DFT results

| compound | case | method | remark | interlayer spacing d (between the facing atomic planes) [Å] |
|---|---|---|---|---|
| an antiparallel bilayer of SnSe2 in AbC AcB stacking | under a vertical pressure of 2 GPa, sites lettered from the bottom, anions in capitals | optB86b-vdW | not checked against measurements; sensitive to the choice of valence shells | 2.620 |